crystal & space group & method & result \\
\hline
Ba3Sr2Sc4NbO13 & P2/m & r2SCAN meta-GGA & surface energy γ of the lowest-energy face in its most stable termination 0.64 J m⁻² \\
SrNbCN & P4/nmm & r2SCAN meta-GGA & surface energy γ of the lowest-energy face in its most stable termination 0.54 J m⁻²; WF of the most easily formed facet in its most stable termination 2.38 eV \\
BaZr9C6O6 & C2/m & r2SCAN meta-GGA & surface energy γ of the lowest-energy face in its most stable termination 0.62 J m⁻²; WF of the most easily formed facet in its most stable termination 1.50 eV \\
BaLa3Ru7IrB8 & P-1 & r2SCAN meta-GGA & surface energy γ of the lowest-energy face in its most stable termination 0.82 J m⁻²; WF of the most easily formed facet in its most stable termination 1.96 eV \\